Calculated properties

transition-state theory on HSE06-D3(BJ)//r²SCAN+rVV10 with a CCSD(T) cluster correction predicts that the reaction GeH3SiH3(g) + H* → SiH3* + GeH4(g) (exchange with a surface group; the molecule's Si atom gives one of its own H atoms to the leaving group, and takes the surface's) at a surface Si atom on H-covered Si(001)-2×1 (2.36 nm² cell) (remark: not checked against measurements; a lower path may exist) has a log10 of the barrier-crossing rate in s⁻¹ per vacant site from the gas phase at 400 °C and 1 Torr of -11.0, a log10 of the barrier-crossing rate in s⁻¹ per vacant site from the gas phase at 600 °C and 1 Torr of -7.8, a log10 of the barrier-crossing rate in s⁻¹ per vacant site from the gas phase at 800 °C and 1 Torr of -5.8, a log10 of the barrier-crossing rate in s⁻¹ per vacant site from the gas phase at 1000 °C and 1 Torr of -4.4, a log10(k/s⁻¹) from the adsorbed state at 400 °C of -3.6 and a log10(k/s⁻¹) from the adsorbed state at 600 °C of 0.3.
transition-state theory on HSE06-D3(BJ)//r²SCAN+rVV10 with a ωB97M-V cluster correction predicts that the reaction O-Al(iBu)2* + H2O → O-Al(iBu)(OH)* + isobutane (co-reactant's ligand exchange; following O-H* + Al(iBu)3 → O-Al(iBu)2* + isobutane; the grafted Al is bonded to one O and one OH of the surface) on α-cristobalite SiO2(101) surface with 4.9 single silanol groups/nm² (slab area 1.63 nm² per cell) (remark: r2SCAN+rVV10 missed its lab check on barriers) has a log10 of the barrier-crossing rate in s⁻¹ per vacant site from the gas phase at 200 °C and 1 Torr of 2.5, a log10 of the barrier-crossing rate in s⁻¹ per vacant site from the gas phase at 300 °C and 1 Torr of 2.4, a log10 of the barrier-crossing rate in s⁻¹ per vacant site from the gas phase at 400 °C and 1 Torr of 2.2, a log10(k/s⁻¹) from the adsorbed state at 100 °C of 2.6, a log10(k/s⁻¹) from the adsorbed state at 200 °C of 4.7 and a log10(k/s⁻¹) from the adsorbed state at 300 °C of 6.0.
transition-state theory on HSE06-D3(BJ)//r²SCAN+rVV10 with a ωB97M-V cluster correction predicts that the etch step (*Ge)(*Si)(*SiH)GeH + HF(g) → (*Ge)(*Si)GeHF + *SiH2 (HF breaking the Ge-Si dimer bond) on (100) surface of Si0.5Ge0.5 in the 2×1 reconstruction with one H at each end of every dimer (Ge site, starting neighbours H 1.54 Å, Si 2.40 Å, Si 2.46 Å, Ge 2.44 Å, the 2.46 Å bond breaks, 1.22 nm² surface cell) (remark: r2SCAN+rVV10 missed its lab check on barriers; one random arrangement of the alloy) has a log₁₀ of the barrier-crossing rate (s⁻¹ per free site) from the gas phase at 25 °C and 1 Torr of -21.6, a log₁₀ of the barrier-crossing rate (s⁻¹ per free site) from the gas phase at 250 °C and 1 Torr of -10.8, a log₁₀ of the barrier-crossing rate (s⁻¹ per free site) from the gas phase at 600 °C and 1 Torr of -5.0, a log10(k/s⁻¹) for barrier crossing from the adsorbed state at 25 °C of -15.4 and a log10(k/s⁻¹) for barrier crossing from the adsorbed state at 250 °C of -3.4.
transition-state theory on rev-vdW-DF2//r²SCAN+rVV10 predicts that the etch step (*Ge)Ge(OH)3 + HCl(g) → *GeH + GeCl(OH)3(g) (HCl breaking the last Ge-Ge back bond) on Ge(111) with a monolayer of H (one on each outermost Ge atom) (supercell cross-section 1.25 nm²) (remark: r2SCAN+rVV10 missed its lab check on barriers) has a log₁₀ of the barrier-crossing rate (s⁻¹ per free site) from the gas phase at 25 °C and 1 Torr of -15.9, a log₁₀ of the barrier-crossing rate (s⁻¹ per free site) from the gas phase at 250 °C and 1 Torr of -8.4, a log₁₀ of the barrier-crossing rate (s⁻¹ per free site) from the gas phase at 600 °C and 1 Torr of -4.4, a log10(k/s⁻¹) for barrier crossing from the adsorbed state at 25 °C of -12.5, a log10(k/s⁻¹) for barrier crossing from the adsorbed state at 250 °C of -2.1 and a log10(k/s⁻¹) for barrier crossing from the adsorbed state at 600 °C of 3.5.